First-principles data

crystal, system, method, remark, result
bare Cu(111), "SiH3(NSi2H6) adsorbed on a full inhibitor layer of butanethiol (bound by BuSH → C4H9S* + ½ H2; 6.1 per nm²), less one molecule per cell,, 1.48 nm² cell", r2SCAN+rVV10, -, "shortest silicon–hydrogen distance, from the molecule to an inhibitor 2.77 Å; elevation of the precursor's Si above the highest non-hydrogen atom of the undisturbed layer 0.2 Å; total Bader charge of the adsorbed molecule 0.01 e"
a-Al2O3 with a surface OH coverage of 7.2 per nm², "reaction MoCl5 → MoCl4* + Cl* at a full inhibitor layer of phenylphosphonic acid (bound by PhPO3H2 + OH* → PC6H6O3* + H2O; 3.6 per nm²), 1.11 nm² supercell", optB88-vdW//r2SCAN+rVV10, not checked against measurements; one patch of a glass that a learned potential made; the slab has a lower form, "ΔE, separated reactants → adsorbed products 0.82 eV"
bare (100) face of TiN, "full inhibitor layer of (dimethylamino)dimethyl(3,3,3-trifluoropropyl)silane (bound by SiMe2(C2H4CF3)(NMe2) → SiC7H15NF3* + ½ H2), 1.78 nm² supercell, coverage of 1.7 molecules/nm²", r2SCAN+rVV10, this layer may not form, widest opening diameter with the most weakly bound molecule removed 5.2 Å; fractional surface coverage by the molecules' van der Waals spheres 0.88; maximum pinhole diameter 2.9 Å; average elevation of the molecules' outermost atoms above the surface 5.8 Å
a-SiO2 with a surface OH coverage of 4.1 per nm², "reaction O-H* + HfCl4 → O-HfCl3* + HCl at a full inhibitor layer of benzoic acid (bound by PhCOOH + OH* → C7H5O2* + H2O; 3.4 per nm²), 1.45 nm² supercell", r2SCAN+rVV10, not checked against measurements; one patch of a glass that a learned potential made; the slab has a lower form, "ETS relative to the separated reactants 0.92 eV; activation barrier relative to the adsorbed state 1.93 eV; ΔE‡ shift of the TS level by the inhibitor (inhibited − uninhibited, best site on each) 1.65 eV; ΔE, separated reactants → adsorbed products 0.86 eV; net reaction energy with reactants and products at infinite separation 0.51 eV"
a-HfO2 with a surface OH coverage of 6.7 per nm², "reaction O-H* + HfCl4 → O-HfCl3* + HCl at a full inhibitor layer of 1,2,4-triazole (bound by triazole + OH* → C2H2N3* + H2O; 4.2 per nm²), less one molecule per cell,, 1.19 nm² supercell", r2SCAN+rVV10, not checked against measurements; an unconfirmed saddle; one patch of a glass that a learned potential made, "ETS relative to the separated reactants -0.20 eV; activation barrier relative to the adsorbed state 1.21 eV; ΔE‡ shift of the TS level by the inhibitor (inhibited − uninhibited, best site on each) 1.45 eV"
clean Ru(0001) surface, "reaction Hf(MeCp)2Me2 → Hf(MeCp)Me2* + MeCp* (Hf(MeCp)2Me2 = dimethylbis(methylcyclopentadienyl)hafnium) at a full inhibitor layer of aniline (bound by aniline → C6H6N* + ½ H2; 1.9 per nm²), less one molecule per cell,, 1.57 nm² supercell, gas pressure 10 Pa", transition-state theory on r2SCAN+rVV10, "not checked against measurements; from a constrained structure, not a true saddle; other bonds change too; with estimated vibrations", "log₁₀ of the Arrhenius prefactor for the surface reaction starting from the adsorbed state, in s⁻¹, at 250 °C 13.1; decadic logarithm of the rate coefficient in s⁻¹ for reaction out of the adsorbed state at 250 °C 9.8"
clean W(110) surface, "reaction [C6H5O3P]H* + MoCl5 → [C6H5O3P]MoCl4* + HCl at a full inhibitor layer of phenylphosphonic acid (bound by PhPO3H2 → PC6H6O3* + ½ H2; 2.0 per nm²), 1.48 nm² supercell, gas pressure 10 Pa", transition-state theory on optB88-vdW//r2SCAN+rVV10, not checked against measurements; with estimated vibrations, log10 of the reverse rate constant in s⁻¹ at 400 °C 11.8; log10 of the reaction probability per surface collision at 400 °C 0.0
amorphous MoO3 with 4.1 OH per nm² (a model of molybdenum's native oxide), "reaction O-[C5H5N]* + MoO2Cl2 → O-MoOCl2(O[C5H5N])* at a full inhibitor layer of pyridine (bound by pyridine → C5H4N* + H*; 2.0 per nm²), less one molecule per cell,, 1.46 nm² cell, gas at 10 Pa", transition-state theory on r2SCAN+rVV10, "not checked against measurements; a lower path may exist; a structure isn't fully relaxed; from a constrained structure, not a true saddle; its electronic state is in doubt; one patch of a glass that a learned potential made; the product can fall back, so it assumes a further step that takes 1 s; with estimated vibrations", "lg(r_net / s⁻¹) per site, competing pathways excluded, T = 250 °C -12.8; lg(r_net / s⁻¹) per site, competing pathways excluded, T = 400 °C -13.1; lg(r_net / s⁻¹) per site, competing pathways excluded, T = 550 °C -13.3"
"disordered RuO2 layer on Ru(0001), with 3.8 OH per nm² (a model of ruthenium's native oxide), carrying the product of WF6 → WF5* + F* (with further changes of bonds)", "reaction WF5* + H2 → WHF4* + HF, 1.57 nm² cell, gas at 10 Pa", transition-state theory on optB88-vdW//r2SCAN+rVV10, not checked against measurements; its electronic state is in doubt; one patch of a glass that a learned potential made; the precursor's own reaction is doubtful, "lg(r_net / s⁻¹) per site, competing pathways excluded, T = 150 °C -15.5; lg(r_net / s⁻¹) per site, competing pathways excluded, T = 250 °C -12.0; lg(r_net / s⁻¹) per site, competing pathways excluded, T = 350 °C -9.7; lg(r_net / s⁻¹) per site, competing pathways excluded, T = 450 °C -8.0"
bare Co(0001), "Mo(CO)6 adsorbed, 0.84 nm² cell", rev-vdW-DF2//r2SCAN+rVV10, "this method missed its lab check on desorption; a lower, reacted state exists", molecular adsorption energy (negative if bound) -2.34 eV
Si0.5Ge0.5(100)-(2×1) with the dangling bond of each dimer atom saturated by one H, "reaction Ge-H* + MoO2Cl2 → Ge-Cl* + MoHO2Cl, 1.22 nm² supercell", r2SCAN+rVV10, this method missed its lab check on barriers; one random arrangement of the alloy, activation barrier relative to the adsorbed state 0.92 eV; ETS relative to the separated reactants 0.45 eV
"hydroxylated hexagonal La2O3(0001), with 10.0 OH per nm²", "reaction Ru(EtCp)2 → Ru(EtCp)* + EtCp* (Ru(EtCp)2 = bis(ethylcyclopentadienyl)ruthenium), 1.20 nm² cell, gas at 10 Pa", transition-state theory on optB88-vdW//r2SCAN+rVV10, "r2SCAN+rVV10 missed its lab check on sticking probabilities; crowded by its periodic images; the product can fall back, so it assumes a further step that takes 1 s; the saddle covers only part of the step; the slab has a lower form; the surface has many forms, and lower ones may exist; with estimated vibrations", "lg(r_net / s⁻¹) per site, competing pathways excluded, T = 150 °C -26.2; lg(r_net / s⁻¹) per site, competing pathways excluded, T = 250 °C -24.0; lg(r_net / s⁻¹) per site, competing pathways excluded, T = 350 °C -22.4; lg(r_net / s⁻¹) per site, competing pathways excluded, T = 450 °C -21.4"
clean Mo(110) surface, "reaction Mo(CO)6 → Mo(CO)5* + CO* at a full inhibitor layer of diethyl sulfide (bound by Et2S → C2H5S* + C2H5*; 2.6 per nm²), 1.54 nm² supercell", r2SCAN+rVV10, "not checked against measurements; other bonds change too; the inhibitors move aside, over an unknown barrier", "ΔE, separated reactants → adsorbed products -2.53 eV"
"a-Si3N4 (F: 4.3 nm⁻², NH: 4.3 nm⁻²)", "reaction Ru(PhEt)(Et-chd) → Ru(PhEt)* + Et-chd (Ru(PhEt)(Et-chd) = (1-ethyl-1,4-cyclohexadiene)(ethylbenzene)ruthenium), 1.16 nm² supercell", optB88-vdW//r2SCAN+rVV10, not checked against measurements; its edge-sharing tetrahedra may be unusually reactive; one patch of a glass that a learned potential made; the slab has a lower form, "ΔE, separated reactants → adsorbed products -0.34 eV; net reaction energy with reactants and products at infinite separation 0.31 eV; energy required to desorb the gaseous product 0.65 eV"